Simulation summary

Calculations on MgZnO2 (Cm, #8) with DFT-LDA yield a shortest distance from Zn to another atom of 1.946 Å.